ZnPtSc2, film with its surfaces parallel to the (110) planes, about 9 Å thick, with Lu for the outermost Sc; DFT (PBE); electron work function 2.92 eV
tungsten(IV) selenide, two-dimensional (2D) nanosheet; DFT-LDA; valence band maximum below the vacuum level 5.36 eV
oxovanadium(V) phosphate [#12], neutral vanadium vacancy defect (Va_V), 28-atom cell; DFT (PBEsol); max. displacement of host atoms 1.441 Å
monoclinic cobalt monogermanide, (1 0 0) facet, 11.6 Å film; optB86b-vdW (remark: doubtful: it includes the strain energy of another functional's geometry); surface energy γ 1.96 J/m2